Simulation summary

compound & system & theory & remark & thermodynamic charge transition level ε(-1/-2) referenced to the Si0.75Ge0.25 valence band maximum [eV] \\
\hline
Si vacancy near the SiO2/Si0.75Ge0.25(001) interface (Si0.75Ge0.25 strained to Si) & at a depth of 0.9 Å in the Si0.75Ge0.25 from interface 1 & r2SCAN & one site in one model; one charge is only metastable; the defect moves or rebonds away from this site; includes a wider rearrangement of the stack; its rebonding leaves an atom further out short of a bond; the same calculation in HSE06 missed its lab check & 0.84 \\